Computed values

According to DFT-r2SCAN, cobalt oxide (Co3O4) [Cmmm] has a calculated band gap of 0.83 eV.
At the DFT-r2SCAN level, AcMnAs2 [P4/nmm] shows a formation energy per atom of -0.99 eV per atom.
At the r²SCAN+D4 level, SbCl5 [C2/m] shows a formation energy per atom of -0.88 eV per atom.
At the r²SCAN+U level, NaV2F5 [I4mm] shows a formation energy with respect to competing phases of 456 meV atom⁻¹.
According to r²SCAN+U, nickel manganese chloride (NiMnCl4) [Fdd2] has a mean atomic volume of 20.9 Å³ per atom.
At the DFT-r2SCAN level, BaB2C2 [I4/mcm] shows a calculated direct band gap of 0.29 eV.
According to DFT-r2SCAN, potassium cobalt sulfide (KCo4S4) [I4/m] has a mean atomic volume of 18.6 Å³ per atom.
At the r²SCAN+rVV10 level, cesium nickel chloride (CsNiCl3) [P63/mmc] shows a formation energy per atom of -1.69 eV per atom.
According to DFT-HSE06, Nb2O2BrF5 [P1] has a calculated direct band gap of 2.69 eV.
At the r²SCAN+rVV10 level, In4Ba5Te4S7 [Imm2] shows a density ρ of 4.94 g/cm3, a formation energy with respect to competing phases of 2 meV atom⁻¹ and a cohesive energy (E_coh) of 4.23 eV per atom.
At the r²SCAN+U level, radium nickel oxide (Ra3NiO5) [I4/mcm] shows a mean atomic volume of 18.4 Å³ per atom.
According to DFT-r2SCAN, Ca2Co3O8 [R-3m] (remark: the magnetic order is undecided) has a maximum on-site magnetic moment of 0.79 Bohr magnetons, a μ_0M_s of 0.24 T and an energy gain of the FM state over the most stable alternative spin configuration of -0.2 meV per magnetic atom.